First-principles data

Calculations on multilayer WSe2 with 6 layers ordered AbA, BcB, CaC, AbA, BcB, CaC from the bottom up (stacking listed bottom to top, anions in uppercase) with HSE06 on r²SCAN+rVV10 geometries (remark: not checked against measurements) yield a layer-resolved CBM weight (layer 5, numbered bottom to top) of 3 % and a layer-resolved CBM weight (layer 6, numbered bottom to top) of 1 %.